{"formula": "shorted capacitor with a tetragonal PbTiO3 (001) ferroelectric layer (P4mm) on SrRuO3(001) with SrO termination and under Pt(001)", "case": "17 cation planes thick, ending in TiO2, cubic perovskite SrRuO3 and fcc Pt strained to fit the film, abrupt single-domain model, polarized away from the top interface, reached by spontaneous reversal from the opposite polarity, planes counted from the interface that the polarization points away from", "xc": "r2SCAN+rVV10", "remark": "not checked against measurements", "layer-averaged cation Bader charge (cation layer 1) [e]": 2.23, "layer-averaged cation Bader charge (cation layer 2) [e]": 1.44, "layer-averaged cation Bader charge (cation layer 3) [e]": 2.30, "layer-averaged cation Bader charge (cation layer 4) [e]": 1.43, "layer-averaged cation Bader charge (cation layer 5) [e]": 2.30, "layer-averaged cation Bader charge (cation layer 6) [e]": 1.43}
{"formula": "a shorted capacitor of polar (Pca21) Hf0.5Zr0.5O2 (001) between Ti-ended TiN(111) electrodes", "case": "8 cation planes thick, ordered alloy, rock-salt TiN strained to fit the film, abrupt single-domain model, polarization counted from cubic fluorite, polarized from bottom to top, with one added O atom between cation planes 5 and 6 from the bottom, one per 79 Å², neutral cell, planes counted from the interface that the polarization points away from", "xc": "r2SCAN+rVV10", "remark": "not checked against measurements; the added atom left the layer that it was put in; the film became distorted at an interface", "layer-averaged cation Bader charge (cation layer 1) [e]": 2.19, "layer-averaged cation Bader charge (cation layer 2) [e]": 2.67, "layer-averaged cation Bader charge (cation layer 3) [e]": 2.67, "layer-averaged cation Bader charge (cation layer 4) [e]": 2.67, "layer-averaged cation Bader charge (cation layer 5) [e]": 2.67, "layer-averaged cation Bader charge (cation layer 6) [e]": 2.66}
{"formula": "wurtzite-phase Zn0.67Mg0.33O(0001) layer between two gold (111) contacts held at the same potential", "case": "film thickness: 8 cation planes, alloy order: zigzag minority-cation chains, electrodes: fcc Au strained to the film, interfaces: abrupt, single domain, plane order: tail to head of P", "xc": "r2SCAN+rVV10", "remark": "not checked against measurements; an electrode reconstructed", "layer-averaged cation Bader charge (cation layer 1) [e]": 1.41, "layer-averaged cation Bader charge (cation layer 2) [e]": 1.41, "layer-averaged cation Bader charge (cation layer 3) [e]": 1.41, "layer-averaged cation Bader charge (cation layer 4) [e]": 1.41, "layer-averaged cation Bader charge (cation layer 5) [e]": 1.41, "layer-averaged cation Bader charge (cation layer 6) [e]": 1.41}
{"formula": "wurtzite GaN (0001) film sandwiched between short-circuited SrO-terminated SrNbO3(001) electrodes", "case": "8 cation planes thick, cubic perovskite SrNbO3 strained to fit the film, abrupt single-domain model, planes counted from the interface that the polarization points away from", "xc": "r2SCAN+rVV10", "remark": "not checked against measurements; an electrode reconstructed", "layer-averaged cation Bader charge (cation layer 1) [e]": 1.56, "layer-averaged cation Bader charge (cation layer 2) [e]": 1.62, "layer-averaged cation Bader charge (cation layer 3) [e]": 1.62, "layer-averaged cation Bader charge (cation layer 4) [e]": 1.62, "layer-averaged cation Bader charge (cation layer 5) [e]": 1.62, "layer-averaged cation Bader charge (cation layer 6) [e]": 1.62}
{"formula": "short-circuited MoN(0001)/Al0.86B0.14N(0001)/MoN(0001) capacitor with a wurtzite film and Mo-terminated electrodes", "case": "8 cation planes thick, ordered alloy with zigzag chains of the rarer cation, NiAs-type MoN strained to fit the film, single domain, planes counted from the interface that the polarization points away from", "xc": "r2SCAN+rVV10", "remark": "not checked against measurements; the electrode is strained by up to 6.4%; an interface reacted", "layer-averaged cation Bader charge (cation layer 1) [e]": 2.36, "layer-averaged cation Bader charge (cation layer 2) [e]": 2.36, "layer-averaged cation Bader charge (cation layer 3) [e]": 2.36, "layer-averaged cation Bader charge (cation layer 4) [e]": 2.36, "layer-averaged cation Bader charge (cation layer 5) [e]": 2.36, "layer-averaged cation Bader charge (cation layer 6) [e]": 2.36}
{"formula": "a shorted capacitor of polar (Pca21) Hf0.5Zr0.5O2 (111) between Ir(111) electrodes", "case": "6 cation planes thick, ordered alloy, fcc Ir strained to fit the film, abrupt single-domain model, polarization counted from cubic fluorite, polarized from bottom to top, with one O vacancy just under cation plane 2 from the bottom (by its place in the cubic fluorite), on a site that is threefold in the bulk, one per 45 Å², neutral cell, planes counted from the interface that the polarization points away from", "xc": "r2SCAN+rVV10", "remark": "not checked against measurements; the defect may be spread over several sites", "layer-averaged cation Bader charge (cation layer 1) [e]": 2.54, "layer-averaged cation Bader charge (cation layer 2) [e]": 2.65, "layer-averaged cation Bader charge (cation layer 3) [e]": 2.67, "layer-averaged cation Bader charge (cation layer 4) [e]": 2.67, "layer-averaged cation Bader charge (cation layer 5) [e]": 2.67, "layer-averaged cation Bader charge (cation layer 6) [e]": 2.55}
{"formula": "MFM capacitor at 0 V (ferroelectric: Pca21 HfO2 (111), both electrodes: Cr (111))", "case": "film 6 cation planes thick, Cr (bcc) strained to fit the film, abrupt monodomain interfaces, cubic-fluorite reference for polarization, planes numbered starting from the interface P leaves", "xc": "r2SCAN+rVV10", "remark": "not checked against measurements; the electrode is strained by up to 5.6%", "layer-averaged cation Bader charge (cation layer 1) [e]": 2.52, "layer-averaged cation Bader charge (cation layer 2) [e]": 2.66, "layer-averaged cation Bader charge (cation layer 3) [e]": 2.66, "layer-averaged cation Bader charge (cation layer 4) [e]": 2.66, "layer-averaged cation Bader charge (cation layer 5) [e]": 2.66, "layer-averaged cation Bader charge (cation layer 6) [e]": 2.42}
{"formula": "wurtzite-phase AlN(0001) layer between two platinum (111) contacts held at the same potential", "case": "8 cation planes thick, fcc Pt strained to fit the film, abrupt single-domain model, with 1/3 N removed for each outermost cation at its top interface, polarized toward the top interface, planes counted from the interface that the polarization points away from", "xc": "r2SCAN+rVV10", "remark": "not checked against measurements; an electrode reconstructed", "layer-averaged cation Bader charge (cation layer 1) [e]": 2.40, "layer-averaged cation Bader charge (cation layer 2) [e]": 2.40, "layer-averaged cation Bader charge (cation layer 3) [e]": 2.40, "layer-averaged cation Bader charge (cation layer 4) [e]": 2.40, "layer-averaged cation Bader charge (cation layer 5) [e]": 2.40, "layer-averaged cation Bader charge (cation layer 6) [e]": 2.40}